Calculated properties

Task: estimate the r2SCAN+rVV10 result for Cs3Rb2US6 in C2/m.
Answer: mean Cs Bader volume 39.8 Å³, mean Rb Bader volume 28.5 Å³, mean U Bader volume 17.4 Å³ and mean S Bader volume 36.0 Å³

Q: What does r2SCAN meta-GGA give for Y2CSb in P6_3/mmc?
A: The mean Y Bader volume is 15.4 Å³, the mean C Bader volume is 21.1 Å³ and the mean Sb Bader volume is 36.7 Å³.

Q: What does HSE06 hybrid DFT give for C9H15N5O3 in P-1?
A: The computed smallest direct band-gap energy E_g,dir is 3.04 eV and the computed E_g (with SOC) is 3.04 eV.

Task: estimate the r2SCAN meta-GGA result for LaNi3AuGa in P2/m.
Answer: average QTAIM charge of La 1.54 e, average QTAIM charge of Ni -0.27 e, average QTAIM charge of Au -0.91 e and average QTAIM charge of Ga 0.17 e

Task: estimate the r2SCAN meta-GGA result for Zr2TiAg2 in Cmmm.
Answer: small-sphere absorption in water over the 400–700 nm range 13 μm²/μm³ and small-sphere absorption in water over the 700–1350 nm range 3.7 μm²/μm³

Task: estimate the r2SCAN meta-GGA result for Ta5Nb4In2 in C2/m.
Answer: mean Ta Bader volume 18.7 Å³, mean Nb Bader volume 17.5 Å³ and mean In Bader volume 20.6 Å³

Task: estimate the r2SCAN meta-GGA result for CeAuSi in P-6m2.
Answer: absolute local spin moment on Ce including SOC 0.99 Bohr magnetons and total spin magnetic moment with spin-orbit coupling 1.17 μB per formula unit

Q: What does r2SCAN+U give for Cs3NpCl8 in Cc?
A: The Cs 5p PDOS per atom integrated over occupied states is 6.0, the DOS-weighted average of E − E_VBM over occupied Cs 5p states is -6.24 eV, the Np 6d PDOS per atom integrated over occupied states is 2.4, the Np 5f PDOS per atom integrated over occupied states is 3.7, the DOS-weighted average of E − E_VBM over occupied Np 5f states is -1.71 eV and the Cl 3p PDOS per atom integrated over occupied states is 5.4.

Task: estimate the r2SCAN meta-GGA result for Th3Co3Sb4 in I-43d.
Answer: Th 6d partial density of states at the Fermi level per eV per Th atom 0.51, Th 5f partial density of states at the Fermi level per eV per Th atom 0.24, Co 3d partial density of states at the Fermi level per eV per Co atom 1.52, Sb 5s partial density of states at the Fermi level per eV per Sb atom 0.015 and Sb 5p partial density of states at the Fermi level per eV per Sb atom 0.28

Q: What does HSE06 hybrid DFT give for SrLaAgS3 in Pnma?
A: The computed smallest direct band-gap energy E_g,dir is 2.44 eV and the computed E_g (with SOC) is 2.43 eV.

Task: estimate the r2SCAN meta-GGA result for TiIrPdAl in F-43m.
Answer: ε″ (interband, 0.5 eV) 58, ε″ (interband, 0.75 eV) 52, ε″ (interband, 1 eV) 21, ε″ (interband, 1.25 eV) 14, ε″ (interband, 1.5 eV) 15 and ε″ (interband, 2 eV) 11

Task: estimate the r2SCAN meta-GGA result for Sc2Ru4Ga3 in C2/m.
Answer: V/N 15.1 A^3/atom

Q: What does r2SCAN meta-GGA give for Sc4Pd2AuGa in R-3m?
A: The ħω_p is 4.69 eV, the Fermi velocity v_F (rms) is 4.97 ×10⁵ m/s, the figure of merit ρ_0λ is 11.6 ×10⁻¹⁶ Ω m², the ω_p,min is 4.30 eV, the maximum Drude plasma frequency is 4.87 eV and the ρ × λ (best axis) is 11.0 ×10⁻¹⁶ Ω m².

Task: estimate the r2SCAN meta-GGA result for AuAsO3 in C2/m.
Answer: Au 5d PDOS per atom integrated over occupied states 9.5, centroid of the occupied Au 5d PDOS (E_F = 0) -3.45 eV, As 4s PDOS per atom integrated over occupied states 0.7, centroid of the occupied As 4s PDOS (E_F = 0) -12.32 eV, As 4p PDOS per atom integrated over occupied states 1.2 and centroid of the occupied As 4p PDOS (E_F = 0) -8.13 eV

Q: What does r2SCAN meta-GGA give for NaIn(TeO3)2 in Pbca?
A: The energy separation between the two highest valence bands is 0.00 eV.

Q: What does r2SCAN meta-GGA give for ScMg5Pd2 in Immm?
A: The modulus of the palladium nuclear quadrupole coupling e²Qq/h is 26.2 MHz and the highest nuclear quadrupole resonance frequency of palladium is 7.48 MHz.

Q: What does r2SCAN meta-GGA give for defect chalcopyrite ZnGa2S4?
A: The DOS-weighted average of E − E_VBM over occupied S 3p states is -2.28 eV.

Q: What does r2SCAN+rVV10 shifted to the HSE06 gap give for Ge8Se7S in P-1?
A: The principal refractive index at 589 nm (58° from b) is 4.28, the 589 nm refractive index along an indicatrix axis inclined at 30° to a is 4.35 and the n(589 nm) nearly ⊥ ab is 4.70.

Q: What does HSE06 hybrid DFT give for MgGaAlTe2Se2 in C2?
A: The computed smallest direct band-gap energy E_g,dir is 2.50 eV, the computed E_g (with SOC) is 2.29 eV and the computed min. direct gap (incl. SOC) is 2.34 eV.

Task: estimate the HSE06 hybrid DFT result for Sc2GeBr2 in R-3m.
Answer: computed bandgap energy 0.32 eV

Q: What does r2SCAN+rVV10 give for Tl3Np3ZrS8 in R-3m?
A: The effective mass of holes in the a–b plane is 0.58 mₑ and the hole mass parallel to the c-axis is 5.5 mₑ.

Q: What does r2SCAN+rVV10 give for Sr3Th2ZrP6 in C2/m?
A: The hole effective mass along a is 0.39 mₑ, the m*_h,b is 0.39 mₑ and the hole effective mass perpendicular to the ab plane is 0.75 mₑ.

Task: estimate the r2SCAN+rVV10 result for C12H12Cl4N2Pd in P-1.
Answer: minimum N–H interatomic distance 1.03 angstrom, minimum H–C interatomic distance 1.08 angstrom, first-neighbor distance r(C–C) 1.35 angstrom and minimum Pd–Cl interatomic distance 2.32 angstrom

Task: estimate the r2SCAN meta-GGA result for Mo2CrMn5B2 in P4/mbm.
Answer: μ_Mo -0.05 Bohr magnetons